First-principles data

an isolated neutral Be–Kr atom pair (lowest-lying state found, measured from the free-atom dissociation limit) was studied in scalar-relativistic LDA (remark: not checked against measurements), where its interaction energy (0.35 Å apart) equals 895.7 eV, its interaction energy (0.4 Å apart) equals 650.5 eV, its interaction energy (0.45 Å apart) equals 476.7 eV, its interaction energy (0.5 Å apart) equals 355.0 eV, its interaction energy (0.6 Å apart) equals 208.8 eV and its interaction energy (0.7 Å apart) equals 132.0 eV.